First-principles data

At the r2SCAN+rVV10 level, silicon-doped Hf0.25Zr0.75O2, antipolar orthorhombic phase (Pbca), dopant concentration 3.12% of cation sites (fully relaxed Zr24Hf7SiO64 supercell, one special quasi-random structure) shows an effective CN of O of 3.3 and an average bond length l_av of O of 2.119 Å.